DFT results

[PBEsol] trigonal Ca2FeO3 [P-3m1]: E_f = -2.27 eV atom⁻¹
[MACE-MPA-0 (machine-learned potential)] In6AlAs6Sb [R3m], on the lattice of In6AlP6Sb: minimum optical phonon frequency ω_min at the Γ point (imaginary modes negative) = 18.85 cm-1